Computed values

formula, symmetry, system, method, remark, result
hexagonal lanthanum(III) oxide, -, "Mn incorporated on the La sublattice, minimum-energy configuration at every charge state", DD-r2SCAN, the supercell may bias an open shell's anisotropy; not checked against measurements, "biaxial strain coefficient of the formation energy ((001) plane, tensile strain positive) in charge state +2, Fermi energy at the valence-band maximum 204 meV/%; first derivative of the defect formation energy with respect to tensile strain, [100] uniaxial stress, q = +2, Fermi level pinned at the top of the valence band 39 meV/%"
tungsten, Im-3m, "substitutional Ge on the W site at the 1/2⟨111⟩ 71° mixed dislocation, 1/2⟨111⟩(110) slip system, dislocation line along ⟨111⟩, one defect every 8.2 Å along the dislocation", RPBE on PBEsol geometries, the same calculation in r2SCAN missed its lab check, binding energy to the dislocation (positive = attractive) 1.14 eV
amorphous InZnO_x (In/Zn = 5/1), -, "O atom (bonded to 4 In at 2.10 to 2.29 Å), quenched, defect-free, sample ID 1", DFT (r2SCAN), such values missed their lab check; a learned potential made the glass, C_Q(¹⁷O) -2.01 MHz; asymmetry parameter η of the electric field gradient tensor 0.36
amorphous indium gallium zinc oxide with an atomic ratio of In:Ga:Zn = 3:1:2, -, "O atom (bonded to 1 In, 1 Ga and 1 Zn; 3.95 Å from the defect) at an O vacancy (charge 0; the missing O was bonded to 3 In and 1 Zn; nearest metals Zn at 1.5 Å, In at 2.0 Å, In at 2.4 Å, In at 2.7 Å and In at 3.4 Å)", HSE06 on r2SCAN geometries, such values missed their lab check; a learned potential made the glass; includes a lasting rearrangement of the glass, C_Q(¹⁷O) -5.00 MHz